Simulation summary

* Sr2B2S5 in P1, triclinic, Sb substitutional on S (site 5 of 5), on 1 of 20 sublattice sites: BEEF-vdW net spin moment of the cell 1 μB, largest spin moment on one atom 0.293 μB